Mn3Fe3Ge2 [#59], superlattice, 2/2 stacking by GGA-PBEsol (remark: doubtful) => density of states within about 0.4 eV of the Fermi level 0.889 states/eV per atom, spin polarisation near the Fermi level 38.44 %, largest spin moment on one atom 2.525 μB
Cd4CoCu3 [#123] by PET-OMat-S (machine-learned potential) => bulk modulus 89 GPa
ordered Mo1.5W1.5Ge [#155], superlattice, 1/1 stacking by r²SCAN => density 13.44 g/cm³, mean distance to the nearest neighbour 2.547 Å, lattice constant a 7.006 Å, lattice constant c 8.582 Å, mean distance from Mo to its 14 nearest neighbours 2.879 Å, mean distance from W to its 14 nearest neighbours 2.879 Å
Rb2K2ZnCdPbSn [#8], superlattice, 1/1 stacking by HSE => theoretical band gap 0.47 eV
NiAs-type AlP [P63/mmc] by PET-MAD-S 1.6 (machine-learned potential) => bulk modulus 100 GPa; vs experiment: AlP (F-43m): bulk modulus = 95 GPa
MgSnO3 [#63] by GGA-PBEsol => median energy of the optical transitions 8.511 eV
Hf2As [I4/mmm] by GGA-PBEsol => theoretical band gap 0.00 eV
Ni3HgGa2 [#123] by SevenNet-0 (machine-learned potential) => elastic constant C11 116.5 GPa, elastic constant C12 128.5 GPa, elastic constant C13 111.9 GPa, elastic constant C33 133.2 GPa, elastic constant C44 30.11 GPa, highest zone-centre vibration of the computed cell 207.3 cm⁻¹
matlockite-type BaFI [P4/nmm] by GLLB-SC (remark: doubtful) => hole mass (harmonic mean over directions) 1.099 m_e
MnMoIr6 [#187], superlattice, 1/1 stacking by MS2 => net magnetic moment 0.34 μB/atom
Zr3Ru2Ir [#123] by r²SCAN => formation energy -0.77 eV/atom
ordered In2Se0.5S0.5 [#166], superlattice, 2/2 stacking by PET-MAD-S 1.6 (machine-learned potential) => elastic constant C44 23.99 GPa, Poisson's ratio (Hill average) 0.237, longitudinal speed of sound in a polycrystal 2.820 km/s, transverse speed of sound in a polycrystal 1.656 km/s, elastic Debye temperature 182.4 K
BaCoRhAsP [#21], superlattice, 2/2 stacking by PET-OMat-S (machine-learned potential) => volume 20.1 Å³/atom
Zr4CoRh [#129], superlattice, 2/2 stacking by r²SCAN => density 7.659 g/cm³, mean distance to the nearest neighbour 2.824 Å, lattice constant a 3.269 Å, lattice constant c 21.38 Å, mean distance from Rh to its 8 nearest neighbours 2.839 Å, mean distance from Co to its 8 nearest neighbours 2.813 Å
YLuH2ClI3 [#156], superlattice, 1/1 stacking by rVV10 => elastic constant C33 36.71 GPa, elastic constant C44 7.34 GPa, highest zone-centre vibration of the computed cell 1012 cm⁻¹, Poisson's ratio (Hill average) 0.266
VPt [#123] by GGA-PBEsol => formation energy -0.59 eV/atom
PuRh3B2 [#191] by PET-OMat-S (machine-learned potential) => volume 13.3 Å³/atom
post-perovskite MgSiO3 by MACE-MPA-0 (machine-learned potential) => formation energy -2.70 eV/atom; vs experiment: MgSiO3 (enstatite, Pbca): formation enthalpy = -1545.6 kJ/mol (298 K, assessed for consistency with phase equilibria)
Y3ZrRh4 [#123] by PET-OMAD-S (machine-learned potential) => formation energy -0.82 eV/atom
ordered Ta0.5Nb0.5B2 [#191], superlattice, 2/2 stacking by RPA@r2SCAN => formation energy -0.70 eV/atom
ScCo2AlGa [#65], superlattice, 1/1 stacking by PBEsol+DMFT => largest lasting moment of a d shell in the paramagnet 0.121 μB, largest instantaneous moment of a d shell 1.387 μB, mass enhancement of the quasiparticles 1.241
LiCu2Pd2In [#44], superlattice, 1/1 stacking by TM => density of states within about 0.4 eV of the Fermi level 0.327 states/eV per atom
BiSbTe2Se2 [C2/m], 2 + 2 superlattice by r²SCAN (remark: doubtful) => hole mass (harmonic mean over directions) 0.275 m_e
MgPb2SnSe2S2 [P21/m], 2 + 2 superlattice by HSE => density 6.393 g/cm³, mean distance to the nearest neighbour 2.781 Å, lattice constant a 7.260 Å, lattice constant b 4.123 Å, lattice constant c 13.77 Å, β of the conventional cell 100.7 °